First-principles data

| Compound | Symmetry | Case | Theory | Remark | Result |
|---|---|---|---|---|---|
| beta-silicon nitride | - | In substituting for Si (InSi), optimal growth conditions for doping, In at 0 eV and Si at -1.6 eV on a chemical-potential scale where the pure elements are 0 | r2SCAN with HSE06 band edges | not converged with the cell's size; not checked against measurements | formation energy with Fermi level at valence band top (charge -1) 5.28 eV; formation energy with Fermi level at valence band top (charge -2) 11.50 eV; formation energy with Fermi level in mid gap 2.39 eV |
| HfSiO4 | I41/amd | B on O's site, in the growth that favours it most, with chemical potentials relative to the elements of -0.15 eV for B and -4.37 eV for O | r2SCAN with HSE06 band edges | an unsure finite-size correction; not checked against measurements | formation energy with Fermi level at valence band top (charge +5) -11.46 eV; formation energy with Fermi level at valence band top (charge +4) -8.07 eV |
| diamond (carbon) | - | H interstitial (Hᵢ), optimal growth conditions for doping, H at -0.71 eV on a chemical-potential scale where the pure element is 0 | r2SCAN with HSE06 band edges | not checked against measurements | formation energy with Fermi level at valence band top (charge +1) 4.14 eV; formation energy with Fermi level at valence band top (charge 0) 5.66 eV; formation energy with Fermi level at valence band top (charge -1) 9.60 eV; formation energy with Fermi level in mid gap 5.66 eV |
| indium gallium zinc oxide | R3m | Fe interstitial (Feᵢ), optimal growth conditions for doping, Fe at 0 eV on a chemical-potential scale where the pure element is 0 | r2SCAN with HSE06 band edges | a lower state may be missing; an unsure finite-size correction; not checked against measurements | formation energy with Fermi level at valence band top (charge +4) -4.83 eV |
| anatase titanium dioxide | I4₁/amd | Pt substituting for Ti (PtTi), using elemental reference phases for the atomic chemical potentials | HSE06 | a hybrid suits this metal reservoir poorly; not checked against measurements | formation energy with Fermi level at valence band top (charge -2) 15.88 eV |
| ordered Ge₀.₂₅Si₀.₇₅ | P4̄m2 | Na interstitial (Naᵢ), chemically ordered alloy, growth conditions giving the lowest formation energy, Δμ(Na) = -0.42 eV with respect to elemental Na | r2SCAN with HSE06 band edges + a hydrogenic model with r2SCAN's band mass | a lower state may be missing; not checked against measurements | formation energy with Fermi level at valence band top (charge 0) 2.15 eV |
| gallium phosphide | - | C substituting for P (CP), optimal growth conditions for doping, C at 0 eV and P at -1.05 eV on a chemical-potential scale where the pure elements are 0 | r2SCAN with HSE06 band edges | not checked against measurements | formation energy with Fermi level at valence band top (charge -1) 2.33 eV; formation energy with Fermi level in mid gap 1.20 eV |
| arsenic triselenide | C2/m | Ta interstitial (Taᵢ), optimal growth conditions for doping, Ta at -2.43 eV on a chemical-potential scale where the pure element is 0 | r2SCAN+rVV10 with HSE06 band edges | a lower state may be missing; not checked against measurements | formation energy with Fermi level at valence band top (charge +2) 1.48 eV; formation energy with Fermi level at valence band top (charge +1) 1.97 eV; formation energy with Fermi level at valence band top (charge 0) 2.88 eV; formation energy with Fermi level at valence band top (charge -1) 3.27 eV |
| Dy2O3 | Ia-3 | As on O's site, in the growth that favours it most, with chemical potentials relative to the elements of 0 eV for As and -3.94 eV for O | r2SCAN with HSE06 band edges | the guest's 4f shell is frozen; not checked against measurements | formation energy with Fermi level at valence band top (charge +2) -1.27 eV; formation energy with Fermi level at valence band top (charge +1) 0.57 eV; formation energy with Fermi level at valence band top (charge 0) 4.00 eV; formation energy with Fermi level at valence band top (charge -1) 7.40 eV; formation energy with Fermi level in mid gap 3.30 eV |
| HfZrO4 | P21 | B on Zr's site, an ordered alloy, with chemical potentials relative to the elements of 0 eV for B and 0 eV for Zr | r2SCAN with HSE06 band edges + a polaron self-interaction correction | not checked against measurements | formation energy with Fermi level at valence band top (charge 0) 7.31 eV |
| InAl7N8 | Cm | Au on Al's site, an ordered alloy, on the 4b site with 4 N neighbours at a mean 1.90 Å, with chemical potentials relative to the elements of -0.94 eV for Au and -3.06 eV for Al | r2SCAN with HSE06 band edges | a lower state may be missing; not checked against measurements | formation energy with Fermi level at valence band top (charge +1) 4.95 eV; formation energy with Fermi level at valence band top (charge 0) 6.06 eV |
| β-silicon carbide | - | Nb substituting for C (NbC), optimal growth conditions for doping, Nb at -1.08 eV and C at -0.33 eV on a chemical-potential scale where the pure elements are 0 | r2SCAN with HSE06 band edges + a hydrogenic model with r2SCAN's band mass | not converged with the cell's size; not checked against measurements | formation energy with Fermi level at valence band top (charge 0) 9.41 eV |
| cubic Y2O3 | Ia-3 | Zn on Y's site, on the 24d site with 6 O neighbours at a mean 2.28 Å, in the growth that favours it most, with chemical potentials relative to the elements of -2.18 eV for Zn and -8.04 eV for Y | r2SCAN with HSE06 band edges | not checked against measurements | formation energy with Fermi level at valence band top (charge +2) 1.02 eV; formation energy with Fermi level at valence band top (charge +1) 1.82 eV; formation energy with Fermi level at valence band top (charge -1) 3.89 eV; formation energy with Fermi level at valence band top (charge -2) 9.44 eV; formation energy with Fermi level at valence band top (charge -3) 14.57 eV; formation energy with Fermi level in mid gap 1.06 eV |
| beta-gallium oxide | - | Se substituting for O (SeO), Wyckoff 4i, first shell of 3 Ga, mean neighbour distance 1.91 Å, at the chemical-potential limit most favourable to the defect (Se: 0 eV, O: -2.31 eV, zero = pure element) | r2SCAN with HSE06 band edges | an unsure finite-size correction; not checked against measurements | formation energy with Fermi level at valence band top (charge +5) -3.72 eV; formation energy with Fermi level at valence band top (charge +4) -3.52 eV; formation energy with Fermi level at valence band top (charge +3) -2.14 eV |
| aluminum arsenide | - | Zn substituting for Al (ZnAl), optimal growth conditions for doping, Zn at -0.22 eV and Al at -1.03 eV on a chemical-potential scale where the pure elements are 0 | r2SCAN with HSE06 band edges | not checked against measurements | formation energy with Fermi level at valence band top (charge 0) 0.77 eV; formation energy with Fermi level at valence band top (charge -1) 1.13 eV; formation energy with Fermi level in mid gap 0.08 eV |
| tantalum(V) nitride | Cmcm | Cu substituting for Ta (CuTa), 8f site, CN = 6 (N), mean bond length 2.09 Å, elemental-referenced Δμ_Cu = 0 eV and Δμ_Ta = -1.68 eV | r2SCAN with HSE06 band edges | not checked against measurements | formation energy with Fermi level at valence band top (charge +2) 3.74 eV; formation energy with Fermi level at valence band top (charge +1) 4.90 eV; formation energy with Fermi level at valence band top (charge 0) 6.24 eV; formation energy with Fermi level at valence band top (charge -1) 7.52 eV; formation energy with Fermi level at valence band top (charge -2) 8.50 eV; formation energy with Fermi level at valence band top (charge -3) 9.77 eV |
| B-tantalum pentoxide | - | Sr substituting for Ta (SrTa), optimal growth conditions for doping, Sr at -7.14 eV and Ta at -8.07 eV on a chemical-potential scale where the pure elements are 0 | r2SCAN with HSE06 band edges | not converged with the cell's size; not checked against measurements | formation energy with Fermi level at valence band top (charge -3) 11.59 eV; formation energy with Fermi level in mid gap 4.48 eV |
| indium arsenide | - | Ar interstitial (Arᵢ), optimal growth conditions for doping, Ar at 0 eV on a chemical-potential scale where the pure element is 0 | r2SCAN+rVV10 with HSE06 band edges | a lower state may be missing; not checked against measurements | formation energy with Fermi level at valence band top (charge 0) 3.03 eV; formation energy with Fermi level in mid gap 3.03 eV |
| 3R-molybdenum disulfide | R3m | Co interstitial (Coᵢ), optimal growth conditions for doping, Co at 0 eV on a chemical-potential scale where the pure element is 0 | r2SCAN+rVV10 with HSE06 band edges | a lower state may be missing; not checked against measurements | formation energy with Fermi level at valence band top (charge +2) 0.40 eV; formation energy with Fermi level at valence band top (charge +1) 0.32 eV; formation energy with Fermi level at valence band top (charge 0) 1.12 eV; formation energy with Fermi level at valence band top (charge -1) 1.96 eV; formation energy with Fermi level in mid gap 1.03 eV |
| LiNbO3-type lithium tantalate | - | Cl interstitial (Clᵢ), optimal growth conditions for doping, Cl at -1.2 eV on a chemical-potential scale where the pure element is 0 | r2SCAN with HSE06 band edges | a lower state may be missing; the guest may have taken a host atom's site; not checked against measurements | formation energy with Fermi level at valence band top (charge +3) -1.03 eV; formation energy with Fermi level at valence band top (charge +2) 0.85 eV; formation energy with Fermi level at valence band top (charge +1) 2.77 eV |
| wurtzite InN | P63mc | interstitial B, with chemical potentials relative to the elements of -2.55 eV for B | r2SCAN with HSE06 band edges | an unsure finite-size correction; a lower state may be missing; not checked against measurements | formation energy with Fermi level at valence band top (charge +3) 0.02 eV; formation energy with Fermi level in mid gap 1.03 eV |
| hexagonal cadmium selenide | - | N interstitial (Nᵢ), optimal growth conditions for doping, N at -1.03 eV on a chemical-potential scale where the pure element is 0 | r2SCAN+rVV10 with HSE06 band edges | a lower state may be missing; not checked against measurements | formation energy with Fermi level at valence band top (charge +3) 4.51 eV; formation energy with Fermi level at valence band top (charge +2) 4.00 eV; formation energy with Fermi level at valence band top (charge +1) 3.77 eV; formation energy with Fermi level at valence band top (charge 0) 4.66 eV; formation energy with Fermi level at valence band top (charge -1) 6.13 eV; formation energy with Fermi level in mid gap 4.57 eV |
| m-zirconia | - | C interstitial (Cᵢ), optimal growth conditions for doping, C at 0 eV on a chemical-potential scale where the pure element is 0 | r2SCAN with HSE06 band edges | a lower state may be missing; not checked against measurements | formation energy with Fermi level at valence band top (charge +3) -3.01 eV; formation energy with Fermi level at valence band top (charge +2) -1.45 eV; formation energy with Fermi level at valence band top (charge +1) 2.00 eV; formation energy with Fermi level at valence band top (charge 0) 5.54 eV; formation energy with Fermi level in mid gap 3.75 eV |
| α-aluminum fluoride | R3̄c | Co substituting for Al (CoAl), optimal growth conditions for doping, Co at -3.39 eV and Al at -10.3 eV on a chemical-potential scale where the pure elements are 0 | r2SCAN with HSE06 band edges | an unsure finite-size correction; not checked against measurements | formation energy with Fermi level at valence band top (charge -2) 16.34 eV |